Computed values

(111) surface of silicon with one F atop every top-layer Si atom, etch step (*Si)3SiF + HF(g) → (*Si)2SiF2 + *SiH (HF breaking the Si-Si back bond), 1.15 nm² supercell by transition-state theory on ωB97M-V//r2SCAN+rVV10 (remark: r2SCAN+rVV10 missed its lab check on barriers) → log10 of the rate of passing over the activation barrier in s⁻¹ per available site, gas reactant at 1 Torr, 25 °C -23.4, log10 of the rate of passing over the activation barrier in s⁻¹ per available site, gas reactant at 1 Torr, 250 °C -12.1, log10 of the rate of passing over the activation barrier in s⁻¹ per available site, gas reactant at 1 Torr, 600 °C -6.0, log10 of the rate constant (s⁻¹) from the adsorbed state at 25 °C -15.7